First-principles data

## interstitial H atom near the interface of a SiO₂ layer on Si(001), 2.7 Å inside a-SiO₂ from interface 1, coordinated by 1 O (q = +1) or 1 Si (q = -1)
HSE06 hybrid DFT results
remark: one site in one model; shallow levels aren't counted; its depth differs with its charge
ground-state charge state in the p-type limit (EF at the Si VBM): 1 e
stable charge state at the Si CBM: -1 e